Formula; Space group; Case; Functional; Remark; Result
gadolinium- and fluorine-doped tetragonal Hf₀.₅Zr₀.₅O₂ (space group P42/nmc) with Gd on 6.25% of the cation sites and F on 3.12% of the anion sites; -; stress-free, one quasi-random Hf15Zr15Gd2O62F2 cell; DFT (LDA); not checked against measurements; ε∞ (mean) 5.28
W; Im-3m; randomly placed interstitial H atoms, 12.0 per 100 lattice sites; DFT-PBEsol; -; Fermi-level DOS per atom 0.52 states/(eV atom)